Calculated properties

r2SCAN with HSE06 band edges predicts that the Na vacancy in KNaSmTaO5 in P4/nmm (growth conditions most conducive to defect formation) has a charge-state +3 formation energy (EF at the VB maximum) of 0.21 eV, a charge-state +2 formation energy (EF at the VB maximum) of 0.57 eV, a charge-state 0 formation energy (EF at the VB maximum) of 1.98 eV and a charge-state -1 formation energy (EF at the VB maximum) of 3.12 eV. r2SCAN+rVV10 with HSE06 band edges predicts that Mg on Sm's site in NaSmSe2 in R-3m (in the growth that favours it most) has a charge-state +1 formation energy (EF at the VB maximum) of 0.87 eV, a charge-state 0 formation energy (EF at the VB maximum) of 0.91 eV and a charge-state -1 formation energy (EF at the VB maximum) of 1.30 eV. r²SCAN predicts that a self-localized hole in Ti2Ir2BiAs in Pm (remark: no self-trapped carrier was found) has an E_trap of 0.00 eV. r2SCAN+rVV10 with HSE06 band edges gives the In vacancy in Ag2In2TeSe3 in C2 (remark: further charges may be stable) a ZPL energy for electron capture by the +1 charge state of 0.70 eV, a reorganisation energy λ for electron capture by a centre of charge +1 of 0.97 eV, an average phonon energy for electron capture in charge state +1 of 11 meV, a lower limit of the Huang-Rhys parameter for electron capture at q = +1 of 90.3 and a classical barrier for nonradiative electron capture in the +1 charge state of 0.02 eV.